transition state of the first step in aqueous-phase Ti-O cleavage of the TiO2 model compound TiF3-OTi(OH)3 by F⁻, 3 further explicit waters, etchant at 1 mol/L, a path on which the metal first binds the new group; at this point: Ti-F forms and H transfer
functional: ωB97M-V/SMD//B3LYP-D4
WBI of the Ti–O bond to the leaving group: 0.69
Wiberg bond order (WBO) of the forming titanium–fluorine bond: 0.13

Cl-covered Ta(110) at a coverage of 19.6 Cl atoms/nm², starting from the clean surface, 0.92 nm² cell
functional: r2SCAN+rVV10
remark: a rebuilt layer, which a real surface needn't reach
total number of ruptured back bonds in the cell: 12

amorphous CaMgSi2O6 network, reaction Si-O + NH3 → Si-NH2 + H-O of one molecule with one Si-O bond, at one 1.65 Å bond picked for a low product, with the attacked Si bonded to 4 O, and the leaving O to 1 Si and 2 Mg at angles of 113° and 125° to the bond
functional: r2SCAN+rVV10
remark: barely checked against measurements; a learned potential made the glass; other bonds change too; probably about 0.2 eV too low, to judge by coupled cluster on molecules; the search is unsure in glasses with a metal; includes the molecule's move from another atom, where it may react more easily
ΔE‡ relative to the molecule's lowest minimum beside the bond: 2.27 eV

anatase (titanium dioxide), Ni dopant on a Ti site, net spin 0 μB at charge 0 and 1 μB at charge -1
functional: HSE06 + one-dimensional multiphonon theory
remark: the same atoms are lower as another defect; the host also self-traps holes; other routes probably dominate; such values missed their lab check badly, and real capture can be far faster
direct NMP hole capture cross section, 300 K, charge state -1: 1.8e-17 cm²
direct NMP hole capture cross section, 150 K, charge state -1: 3.5e-17 cm²
direct NMP hole capture cross section, 450 K, charge state -1: 1.2e-17 cm²
direct multiphonon hole capture coefficient at 300 K for the defect in charge state -1: 1.7e-10 cm³/s
thermal activation energy of σp near 300 K, hole capture by the defect in charge state -1: -0.03 eV

cubic gallium phosphide, Cd dopant on a Ga site neighboring a S dopant on a P site, charge 0, atom: S with 3 Ga at 2.39 Å and 1 Cd at 2.61 Å, part of the defect
functional: r2SCAN ΔSCF
remark: such values missed their lab check, which had only other elements; one k-point can split like atoms by about 0.3 eV
S 2p BE shift referenced to the sulfur-on-phosphorus defect with charge +1: -0.54 eV
initial-state contribution to the S 2p core-level shift relative to substitutional S on the P site in charge state +1: -0.62 eV
final-state component of the S 2p CLS (vs. S_P with q = +1): 0.08 eV

titanium disilicide (TiSi2) in No. 63, Mg dopant on a Ti site, rich limits set by the pure elements or spontaneous vacancies, ignoring other compounds
functional: RPBE on r2SCAN geometries
remark: not checked against measurements
heat of solution of bulk magnesium at the Ti-rich limit: 2.58 eV
heat of solution of bulk magnesium at the Si-rich limit: 1.20 eV

amorphous oxide of In and Zn in the atomic ratio 1:1, O atom (neighbours Zn at 2.02 Å (which has 4 O), In at 2.12 Å (5 O), In at 2.16 Å (5 O), Zn at 2.26 Å (4 O); 1.61 Å from the defect) at an O vacancy (charge +2; the missing O was bonded to 2 In and 2 Zn; nearest metals Zn at 2.1 Å, Zn at 2.2 Å, In at 2.3 Å, In at 2.8 Å and In at 3.3 Å), 1 eV broadening, energy scale calibrated to ZnO's measured peak
functional: r2SCAN with a full core hole
remark: not checked against measurements; a learned potential made the glass
oxygen K-edge photoabsorption cross section at peak 1 of 3: 1.02 Mb
X-ray absorption cross-section σ at the 2nd of 3 O K-edge peaks: 0.95 Mb
maximum cross-section of the 3rd of 3 peaks in the O K-edge absorption spectrum: 0.51 Mb

gaseous Cd2Br4 in the saturated vapor over solid CdBr2, layered structure, space group R-3m, 1 formula unit per primitive cell
functional: rev-vdW-DF2
remark: this method missed its lab check on differences between like compounds; melting and decomposition are ignored; the volume may be wrong, to judge by measurements; this functional's sublimation energies depend on the pseudopotentials
yi at T_sat(1 Torr): 0.0027

amorphous form of Ga2O3, Ga atom (bonded to 4 O at 1.83 to 1.88 Å) (the higher in coupling of 2 such), defect-free, quenched sample 5
functional: HSE06 on r2SCAN geometries
remark: such values missed their lab check; a learned potential made the glass
C_Q(⁷¹Ga): 12.2 MHz

ruthenium aluminide (RuAl) in No. 221, randomly distributed substitutional Zr on Al sites, 6.1 per 100 lattice sites, or 12% of the Al sites
functional: GGA-PBEsol
N(EF): 0.82 states/(eV atom)

reaction of [Ba(H2O)9]²⁺ with H2PO4⁻ in water to give [Ba(H2PO4)(H2O)7]⁺ and 2 H2O, ligand, in any protonation state: phosphate
functional: r2SCAN-D4/SMD//B3LYP-D4 with 12 explicit outer waters
remark: the same calculation in ωB97M-V/SMD missed its lab check; the method's mean absolute error on like measurements is 2.9 log units
log10 of the complex formation constant at 25 °C: -2.7

protonolysis reaction Ta(CH3)3Cl2(g) + CH3OH(g) → Ta(CH3O)(CH3)3Cl(g) + HCl(g)
functional: r2SCAN-D4//ωB97X-D3(BJ)
remark: the same calculation in ωB97M-V missed its lab check on transition metals' reaction enthalpies
molar reaction enthalpy ΔrH at T = 298 K: -16.2 kJ mol⁻¹

the reaction HI* → H* + I* on Ir(111) precovered with 5.8 I per nm², 1.03 nm² cell
functional: r2SCAN+rVV10//rev-vdW-DF2
remark: the same calculation in rev-vdW-DF2 missed its lab check on clean surfaces' barriers; any barrier to entering the layer is left out
transition-state energy referenced to the vapour-phase reactant: -0.79 eV

adsorbed zinc cluster of 6 atoms on single-layer WS2, lowest form found, unreacted with the surface
functional: rev-vdW-DF2
remark: the same calculation in r2SCAN+rVV10 missed its lab check; a larger cell may hold a lower, longer shape
Eb = [n E_adatom/slab − E_cluster/slab − (n − 1) E_slab]/n: 0.20 eV
ΔE for detaching one adatom to infinite separation on the surface: 0.45 eV
per-atom energy with the bulk metal as zero: 0.75 eV
energy released per atom on forming the adsorbed cluster from free gas-phase atoms (positive if exothermic): 0.35 eV
ΔE of fission into supported clusters of size 4 and 2: 0.54 eV
ΔE of fission into supported clusters of size 3 and 3: 0.51 eV

reaction Hf(MeCp)(NH)* + H* → Hf(NH)* + MeCpH* on Hf/N-terminated HfN(100), MeCpH: 1-methylcyclopentadiene
functional: r2SCAN+rVV10//rev-vdW-DF2
remark: the same calculation in rev-vdW-DF2 missed its lab check; the saddle is only one stage's, and another may be higher; a lower path, on which other bonds change too, may exist; DFT didn't follow the whole path
activation energy relative to the separately adsorbed reactants: 2.36 eV

F/Si(100)-(2×1) (1 ML, one F per dimer atom), N atom (in C2H6N; bonded to 2 C, and to Si of the surface) of reacted ZrCp(NMe2)3 (split into C9H17FN2Zr (with F from the slab, on F) and C2H6N (on Si)), coverage 0.85 per nm²
functional: HSE06 ΔSCF on r2SCAN+rVV10 geometries
remark: its lab check passed, but had no case like this; other products may be lower
BE(N 1s) relative to E_vac of the surface prior to adsorption (single-line experimental calibration): 404.06 eV